Calculated properties

[r²SCAN] Ti3Sn11O7 (P2_1), element: Sn: ¹¹⁹Sn Δδ_IS (max − min over sites) = 0.39 mm/s, ¹¹⁹Sn Mössbauer quadrupole splitting ΔE_Q = 1.37 mm/s
[r²SCAN] PbTi3O7 (C2): bulk modulus B_0 = 153 GPa